HSE run on Cs2Se5 (#12) finished: average electron effective mass = 0.48 m₀